DFT results

amorphous InZnO_x (In/Zn = 1/3), Zn atom (neighbours O at 1.96, 2.05 and 2.08 Å; H at 1.75 Å; nearest metal Zn at 2.86 Å; 1.75 Å from the defect) at an O vacancy holding two H (charge 0; as two H on metals; the missing O was bonded to 3 In and 1 Zn; nearest metals In at 1.7 Å, Zn at 2.3 Å, In at 2.4 Å, In at 2.7 Å and In at 3.6 Å) by HSE06 ΔSCF on r²SCAN geometries (remark: not checked against measurements; a learned potential made the glass) => core-level Zn 2p binding-energy shift (relative to its element's mean in the defect-free film) 0.21 eV
low-density amorphous InGaZnO4 (5.24 g/cm³), Zn atom (neighbours O at 1.88, 1.89 and 1.93 Å; nearest metal Ga at 3.07 Å; 2.64 Å from the defect) at an O vacancy (charge +2; the missing O was bonded to 1 In, 1 Ga and 1 Zn; nearest metals Ga at 2.4 Å, In at 2.5 Å, Zn at 2.6 Å, Ga at 2.8 Å and Zn at 3.3 Å) by r²SCAN ΔSCF (remark: not checked against measurements; a learned potential made the glass; without the cell's charged background, about 0.2 eV higher per unit of positive charge) => core-level Zn 2p binding-energy shift (relative to its element's mean in the defect-free film) 0.87 eV
a-In–Ga–Zn–O with cation ratio In:Ga:Zn = 1:2:1, Zn atom (neighbours O at 1.94, 2.00 and 2.13 Å; H at 1.54 Å; nearest metal Zn at 2.83 Å; 1.54 Å from the defect) at an O vacancy with one H 3.9 Å away (charge -1; as H on metal; the missing O was bonded to 2 Ga and 1 Zn; the metals nearest to the vacant site are Ga at 1.3 Å, Ga at 2.1 Å, In at 2.1 Å, Ga at 3.3 Å and Ga at 3.4 Å) by HSE06 ΔSCF on r²SCAN geometries (remark: not checked against measurements; a learned potential made the glass; metals trap two of the electrons, and in HSE06 such forms are almost never as stable as charge +1; without the cell's charged background, about 0.2 eV higher per unit of positive charge) => core-level Zn 2p binding-energy shift (relative to its element's mean in the defect-free film) 0.24 eV
amorphous InGaZn4O7 capped with amorphous Al2O3, Zn atom (bonded to 4 O at 1.89 to 2.21 Å; 2.1 Å from the defect's centre; 0.3 Å into the amorphous InGaZn4O7 from the interface) at an O vacancy (charge +2; 0.1 Å into the amorphous Al2O3 from the interface) in a stack by r²SCAN ΔSCF on HSE06 geometries (remark: atoms' shifts narrowly missed their lab check; one small model of the interface; includes a wider rearrangement of the stack) => core-level Zn 2p binding-energy shift (relative to the mean line inside the amorphous InGaZn4O7 without the defect) 1.55 eV
a-In–Ga–Zn–O with cation ratio In:Ga:Zn = 1:1:2, Zn atom (neighbours O at 1.87, 1.96 and 1.98 Å; nearest metal In at 3.19 Å; 2.28 Å from the defect) at an O vacancy (charge +2; the missing O was bonded to 2 In and 2 Zn; nearest metals Zn at 2.3 Å, In at 2.3 Å, In at 2.4 Å, Zn at 2.9 Å and Zn at 3.2 Å) by HSE06 ΔSCF on r²SCAN geometries (remark: not checked against measurements; a learned potential made the glass; includes a lasting rearrangement of the glass; without the cell's charged background, about 0.2 eV higher per unit of positive charge) => core-level Zn 2p binding-energy shift (relative to its element's mean in the defect-free film) 1.08 eV
a-In–Ga–Zn–O with cation ratio In:Ga:Zn = 1:3:6, Zn atom (neighbours O at 2.00, 2.04 and 2.10 Å; H at 1.64 Å; nearest metal Zn at 2.62 Å; 1.64 Å from the defect) at interstitial H (charge -1; as H on metal; nearest metals Zn at 1.6 Å, Zn at 1.7 Å, Zn at 2.9 Å, Zn at 3.1 Å and Zn at 3.2 Å) by HSE06 ΔSCF on r²SCAN geometries (remark: not checked against measurements; a learned potential made the glass; usually not the lowest form at this charge; includes a lasting rearrangement of the glass; without the cell's charged background, about 0.2 eV higher per unit of positive charge) => core-level Zn 2p binding-energy shift (relative to its element's mean in the defect-free film) 0.76 eV
amorphous GaZnO_x (Ga/Zn = 1/5), Zn atom (neighbours O at 1.91, 2.02 and 2.03 Å; H at 1.70 Å; nearest metal Zn at 2.79 Å; 1.7 Å from the defect) at an O vacancy holding two H (charge 0; as two H on metals; the missing O was bonded to 1 Ga and 3 Zn; nearest metals Ga at 1.8 Å, Zn at 2.0 Å, Zn at 2.7 Å, Zn at 2.8 Å and Zn at 3.1 Å) by HSE06 ΔSCF on r²SCAN geometries (remark: not checked against measurements; a learned potential made the glass) => core-level Zn 2p binding-energy shift (relative to its element's mean in the defect-free film) 0.08 eV